Simulation summary

- hydroxylated α-cristobalite SiO₂(101) (single silanols, 4.9 OH/nm²), band of the symmetric N-C stretch of CH3 bonded to N (mixed with the rock of CH3 bonded to N; one mode per cell) at the reacting site after the step O-H* + SiMe2(NMe2)2 → O-SiMe2(NMe2)* + HNMe2, lateral cell size 1.6 nm²: DFT (PBEsol) (remark: the product may have lower forms) mean bond distance of the stretching bonds 1.468 Å
- hydrogen-terminated silicon (100)-(2×1) with one hydrogen atom at each end of every dimer, band of the Si-H stretch of SiH bonded to three Si (8 modes per cell), lateral cell size 1.2 nm²: DFT (PBEsol) mean bond distance of the stretching bonds 1.506 Å